| compound | symmetry | functional | remark | result |
|---|---|---|---|---|
| α-MgCl2 | R-3m | PBEsol+D3(BJ) | - | frequency of the lowest Γ-point optical mode (negative values denote imaginary frequencies) 164.2 cm⁻¹ |
| Li1 O2 Sc1 | P6₃/mmc, #194 | optB88-vdW | without LO-TO splitting | highest-frequency Γ mode without LO–TO splitting 936 cm⁻¹ |
| ordered GeS₀.₅Se₁.₅ | P1̄, #2 | LDA | - | electronic density of states near the Fermi level (within about 0.4 eV) 0.401 states/eV per atom |
| ordered LaTe₀.₅S₀.₅ | P6₃/mmc, #194 | BEEF-vdW | - | E_f -1.89 eV per atom |